* ordered ZnS₀.₅Se₀.₅ (P6₃mc): HSE calculated band gap 2.73 eV
* NiPt (R-3m): GGA-PBEsol atomic volume 13.0 A^3/atom
* ordered Hf₀.₅Zr₀.₅C (R-3m): GGA-PBEsol lattice parameter a 3.280 angstrom, c lattice constant 16.07 angstrom, crystallographic density D_x 9.776 g/cm3, mean nearest-neighbour distance 2.313 angstrom, distance from carbon to the closest atom in its first coordination shell 2.308 angstrom, d_max from C to its first coordination shell 2.331 angstrom
* TiSiC₂ (P3m1): MACE-MPA-0+D3(BJ) (machine-learned potential) formation energy per atom -0.13 eV atom⁻¹